First-principles data

Within r2SCAN, Ca$_{4}$LaY$_{3}$Te$_{7}$S (space group P1) (close pair) is found to have a minimum S–S separation of 4.172 Å.